Computed values

HSE12s predicts that a neutral germanium monovacancy (next to 6 Hf and 3 Ti) in trigonal HfTiGe (P31m, No. 157) (27 atoms per supercell) has an electronic density of states near the Fermi level (within about 0.4 eV) of 0.501 states/eV per atom.
GGA-PBEsol gives scandium replacing chromium in chromium gallium carbide MAX phase (P6₃/mmc, No. 194) (substituted fraction x = 1/16) (remark: doubtful) an electronic density of states near the Fermi level (within about 0.4 eV) of 0.823 states/eV per atom, a spin polarisation near the Fermi level of 8.86 %, a total magnetic moment per cell of 4.278 Bohr magnetons and a maximum site-projected spin moment of 0.635 Bohr magnetons.
r2SCAN+rVV10 gives vanadium replacing chromium in tetragonal Cr₄Ga (I4/m, No. 87) (x_V = 12.5%) (remark: doubtful: the average over energy may be far from the value at the Fermi level itself, and can even change the other way) an electronic density of states near the Fermi level (within about 0.4 eV) of 0.677 states/eV per atom.
r2SCAN+rVV10 gives a neutral palladium monovacancy (7-fold site) in trigonal Pd₂Te₃ (P3̄m1, No. 164) (30 atoms per supercell) an electronic density of states near the Fermi level (within about 0.4 eV) of 0.501 states/eV per atom.
HSE predicts that germanium replacing thallium in trigonal LaPdTl (P31m, No. 157) (substituted fraction x = 1/9) has an electronic density of states near the Fermi level (within about 0.4 eV) of 0.501 states/eV per atom.
OFR2 predicts that Hf4MoGe3 (I4/mcm) has an electronic density of states near the Fermi level (within about 0.4 eV) of 0.531 states/eV per atom.
TASK predicts that a neutral oxygen monovacancy (next to 1 Fe, 4 Mg and 1 V) in tetragonal Mg₆VFeO₈ (P4/mmm, No. 123) (32 atoms per supercell) has an electronic density of states near the Fermi level (within about 0.4 eV) of 0.209 states/eV per atom, a spin polarisation near the Fermi level of -22.01 %, a total magnetic moment per cell of 13.57 Bohr magnetons and a maximum site-projected spin moment of 3.708 Bohr magnetons.
GGA-PBEsol gives lanthanum replacing scandium (14-fold site) in orthorhombic Sc₃CAs (Cmcm, No. 63) (x_La = 5.56%) an electronic density of states near the Fermi level (within about 0.4 eV) of 0.771 states/eV per atom.
GFN1-xTB (tight binding) gives trigonal PtSSe (P3m1, No. 156) an electronic density of states near the Fermi level (within about 0.4 eV) of 0.196 states/eV per atom.
r²SCAN predicts that monoclinic Ba₂VSe₃S (P2₁, No. 4) has an electronic density of states near the Fermi level (within about 0.4 eV) of 0.263 states/eV per atom, a spin polarisation near the Fermi level of 99.59 %, a maximum site-projected spin moment of 1.039 Bohr magnetons and a ΔH_mix relative to Ba₂VS₄ (P21/m) and Ba₂VSe₄ (P21/m) of -5.580 meV atom⁻¹.
GGA-PBEsol predicts that a neutral copper monovacancy (next to 7 Al and 3 Cu) in monoclinic ZrCu₅Al₇ (C2, No. 5) (26 atoms per supercell) has an electronic density of states near the Fermi level (within about 0.4 eV) of 0.270 states/eV per atom.
r2SCAN+rVV10 gives a neutral tantalum monovacancy in tetragonal Ta₄IrCo (P4/mcc, No. 124) (24 atoms per supercell) an electronic density of states near the Fermi level (within about 0.4 eV) of 0.844 states/eV per atom.